DFT results

Within vdW-DF3-opt1, CdS2Se2Zn3 (Amm2) is found to have a hole mass (harmonic mean over directions) of 0.285 m_e.
In3AlAs2P2 (Fmm2) was studied in PET-OMAD-S (machine-learned potential) (remark: without LO-TO splitting), where its highest zone-center phonon equals 391 cm-1.
Cd3HgS2Se2 (Pmm2) (keeping the HgMg3S2Se2 lattice) was studied in evGW@r²SCAN, where its calculated smallest direct gap equals 1.420 eV.
Within GFN1-xTB (tight binding), AlB3N4 (P-43m) (pressure: 16 GPa) is found to have a calculated smallest direct gap of 5.870 eV.